DFT results

formula; symmetry; theory; remark; energy of mixing from In4GaSb5 and In4GaAs5 in the Imm2 structure [meV/atom]
In4GaSb3As2; Cm; DFT (PBE); doubtful: it includes the strain energy of another functional's geometry; 10.16